Simulation summary

- AlBa3O4F (I4/mcm): PBEsol bulk elastic modulus 88 GPa
- BaLaN4 (C2): r2SCAN average Ba-site bond length (10 nearest neighbors) 2.885 Å
- Sn4Si3C (P3m1), +2.25% biaxial strain in the (0001) plane: GAM density of states within about 0.2 eV of the Fermi energy 0.089 states/eV per atom, strain energy per atom 10.21 meV/atom, mean in-plane stress (negative in compression) 2.945 GPa
- CdAgNaGeSe4 (I-4), -0.5% uniaxial strain along [100]: evGW@r²SCAN calculated energy band gap 2.22 eV
- Pb2SeTe (R-3m), +3% biaxial strain in the (0001) plane: CHGNet 0.3.0 (machine-learned potential) V/N 32.9 Å³ per atom
- NiIrW2 (P4/mmm): TM V/N 14.0 Å³ per atom
- ZrHfS2Se2 (Cm), +3% uniaxial strain along [010]: MN12-SX calculated energy band gap 1.56 eV
- CdGaAlSSe3 (P1), +2% biaxial strain in the (001) plane, other dimensions held: HSE06 mean distance to the closest neighbouring atom 2.388 Å, minimum first-shell distance around Cd 2.594 Å, longest Cd–X distance (X = first-shell neighbor) 2.686 Å
- YSO (Cmce): r2SCAN V/N 16.6 Å³ per atom
- MoTiN2 (Pnnm): PBEsol E_form -1.17 eV per atom
- MgGeAs2 (Pna21): PBEsol calculated energy band gap 0.78 eV
- Sn2HfGeO8 (Cmm2): PBEsol electron effective mass 0.27 m0